DFT results

[r2SCAN+rVV10] At₃H₂K₃ (P-1, no. 2): ΔHf = -1.08 eV atom⁻¹